## Ga8Ge (Fmmm), (001) face
r2SCAN results
surface formation energy: 0.51 J m-2